formula	space group	method	magnetic moment per atom [Bohr magnetons per atom]
monoclinic W₄₂Tc₆Si₁₁	Pm, no. 6	r2SCAN	0.0